NiTaO4 [#109], double counting: following, bands: r2scan, kelvin: 600, wavelength: 633 by r2SCAN+DMFT at 600 K with a U on the anions => DMFT-calculated reflectivity R at λ = 633 nm 14 %, DMFT absorption coefficient at 633 nm 5.3 per μm, E(α = 5 μm⁻¹) in DMFT (insulator) 0.5 eV, DMFT-calculated solar absorptivity of the insulator at a film thickness of 200 nm 77 %
Ca2V3O8 [#12], u: 9.0, double counting: following, bands: r2scan, kelvin: 600, wavelength: 633 by r2SCAN+DMFT at 600 K with U = 9 eV and no U on the anions => DMFT-calculated reflectivity R at λ = 633 nm 13 %, DMFT absorption coefficient at 633 nm 2.1 per μm, E(α = 5 μm⁻¹) in DMFT (insulator) 3.3 eV, DMFT-calculated solar absorptivity of the insulator at a film thickness of 200 nm 38 %
HfVO4 [P2/c], double counting: following, bands: r2scan, kelvin: 600, wavelength: 633 by r2SCAN+DMFT at 600 K with no U on the anions => DMFT-calculated reflectivity R at λ = 633 nm 18 %, DMFT absorption coefficient at 633 nm 1.7 per μm, E(α = 5 μm⁻¹) in DMFT (insulator) 3.3 eV, α_sol (200 nm film, DMFT) 27.6 %
B-site ordered inverse spinel NFO [#91], double counting: following, bands: pbesol, kelvin: 600, wavelength: 633 by PBEsol+DMFT at 600 K with no U on the anions => DMFT-calculated reflectivity R at λ = 633 nm 11 %, DMFT absorption coefficient at 633 nm 0.0 per μm, E(α = 5 μm⁻¹) in DMFT (insulator) 3.4 eV, DMFT-calculated solar absorptivity of the insulator at a film thickness of 200 nm 3 %
PrVO3 [#14] by r2SCAN+DMFT at 600 K with no U on the anions (remark: as a metal, which may be false; 4f levels left out) => DMFT-calculated reflectivity R at λ = 633 nm 14 %, paramagnetic band gap in the DMFT optical calculation 0.0 eV
Bi2NiO6 [P42/mnm], u: 13.0, double counting: following, bands: r2scan, kelvin: 600, wavelength: 633 by r2SCAN+DMFT at 600 K with U = 13 eV and with a U on the anions => DMFT-calculated reflectivity R at λ = 633 nm 18 %, DMFT absorption coefficient at 633 nm 2.7 per μm, E(α = 5 μm⁻¹) in DMFT (insulator) 2.2 eV, DMFT-calculated solar absorptivity of the insulator at a film thickness of 200 nm 46 %